SiO2/Si(001) (model 3), Si atom (bonded to 1 F at 1.58 Å and 3 O at 1.60 to 1.62 Å; bonded to the added F; 3.8 Å into the amorphous SiO2 from the interface) at an O dangling bond (backed by one Si) with F in place of the O (charge 0; 5.4 Å into the amorphous SiO2 from the interface) in a stack; r2SCAN ΔSCF on HSE06 geometries (remark: atoms' shifts narrowly missed their lab check; one small model of the interface; the frozen core made Si's shifts 12% too large in test molecules; includes this model's interface dipole); Si 2p core-level shift relative to the mean binding energy inside defect-free Si 4.52 eV